C1 O3 Sc4 (R-3m) by r2SCAN meta-GGA -> energy of formation -2.64 eV per atom